Computed values

Q: What does r²SCAN on HSE06 geometries give for the Au(Zr) defect in monoclinic zirconium oxide (charge 0, spin 1/2, about C1 symmetry, nucleus: Zr with 7 O at 2.08 to 2.18 Å, 2.08 Å from the atom with the most spin) (remark: this charge is never the stable one)?
A: The quadrupole coupling eQVzz/h of ⁹¹Zr is -40.7 MHz and the net spin on the atom (in its Voronoi cell) is -0.019 electrons.